Computed values

Calculations on the reaction Hf(NEtMe)4 → C12H31HfN4* + H* (by C-H scission; Hf(NEtMe)4 = tetrakis(ethylmethylamido)hafnium) at a full inhibitor layer of (dimethylamino)trimethylsilane (bound by SiMe3(NMe2) → SiC5H14N* + ½ H2; 2.0 per nm²) on bare W(110) slab (1.48 nm² supercell, gas pressure 10 Pa) with transition-state theory on rev-vdW-DF2//r2SCAN+rVV10 (remark: not checked against measurements; its electronic state is in doubt; the inhibitors move aside, over an unknown barrier; with estimated vibrations) yield a Arrhenius activation energy of the reaction from the adsorbed state (250 °C) of 1.23 eV and a log10 of the rate constant of the reaction from the adsorbed state in s⁻¹ (250 °C) of -2.5.